First-principles data

Formula  Case  Method  Remark  Result
gas-phase dissociation Ti(vinyl)Cl3⁺ (rearranged) → TiCl3 + C2H3⁺  -  ωB97M-V//ωB97X-D3(BJ)  not checked against measurements; unsure, as CCSD(T) disagrees  dissociation energy D_0 2.08 eV
bare (110)-oriented tungsten surface  ordered monolayer of the alcohol C8H18O (R-OH → RO* + ½ H2, R = octyl), 2-molecule cell, 4.04 molecules/nm²  rev-vdW-DF2  -  number of tail bonds in the gauche conformation 0 per cell; average number of bonds formed with the substrate 3 per molecule; bond length ⟨r(O_mol–W_surf)⟩ 2.22 Å
the gas-phase dissociation CrO2(NH2)2 → CrO(NH2)2 + O  -  PBE0-D3(BJ)//ωB97X-D3(BJ)  not checked against measurements; the double hybrid and the other functionals disagree; a structure keeps a stray imaginary mode  bond dissociation energy (BDE) at 0 K 4.39 eV
an adlayer of atomic O on Ni-terminated δ-Ni2Si(100) (axes b < a < c)  1.05 nm² cell  rev-vdW-DF2  not checked against measurements; the surface itself rearranges  E_form per adsorbate (mean, 7.6 nm⁻², O2(g) reference) -2.50 eV; E_form per adsorbate (mean, 9.6 nm⁻², O2(g) reference) -2.46 eV